First-principles data

Crystal & Space group & Case & Theory & Result \\
\hline
trigonal Co$_{3}$Zr$_{2}$Hf & P$\bar{3}$m1 & vanadium replacing Zr (site 1 of 3), substituted fraction x = 1/12 & r2SCAN+rVV10 & DOS within ~0.4 eV of E$_{F}$ 0.499 states/eV per atom; spin polarisation near the Fermi level 58.91 %; cell spin magnetic moment 18.92 μ_B; largest atomic spin magnetic moment 1.823 μ_B \\
hexagonal Al$_{3}$CoTa$_{2}$ & P6$_{3}$/mmc & - & DFT-PBEsol & calculated band gap E$_{g}$ 0.0 eV \\